formula; space group; theory; result
CuCo₃; Immm; DFT (PBEsol); average volume per atom 11 Å^3/atom
SrCs₂H₄; I4/mmm; WC; calculated lowest direct bandgap 2.709 eV